First-principles data

r²SCAN predicts that amorphous Mo2C (without spin, neighbours within 0.45 Å of the summed covalent radii) (remark: a learned potential made the glass) has a mean C-C distance of 1.48 Å, a mean C-Mo distance of 2.19 Å and a mean Mo-Mo distance of 2.98 Å.